crystal, case, theory, remark, result
hcp Ru(0001) / hcp Ru(0001) interface with 12.3 H atoms per nm² inserted, "bottom-to-top order, close-packed directions parallel", r²SCAN + Landauer transport, this method missed its lab check on sharp joins of pure metals; an idealized interface, specific resistance 0.112 fΩ m²; mean electron reflection probability 16.0 %; Landauer conductance per area 1.426 ×10¹⁵ S/m²
Σ49 (9-14)[11-2] symmetric tilt grain boundary in fcc Ir, -, PBEsol + Landauer transport, the same calculation in r2SCAN missed its lab check, specific resistance 0.613 fΩ m²; mean electron reflection probability 55.8 %; Landauer conductance per area 0.9101 ×10¹⁵ S/m²
the Σ9 (11 11 -1)/(-1-11)[1-10] asymmetric tilt grain boundary in fcc Cu, -, LAK + Landauer transport, the same calculation in r2SCAN missed its lab check, specific resistance 0.240 fΩ m²; mean electron reflection probability (incident from the (11 11 -1) grain) 23.4 %; mean electron reflection probability (incident from the (-1-11) grain) 19.7 %; Landauer conductance per area 0.8969 ×10¹⁵ S/m²
the Σ3 (110) twist grain boundary in bcc W, -, PBEsol+SOC + Landauer transport, the same calculation in r2SCAN missed its lab check, specific resistance 1.63 fΩ m²; mean electron reflection probability 55.0 %; Landauer conductance per area 0.3380 ×10¹⁵ S/m²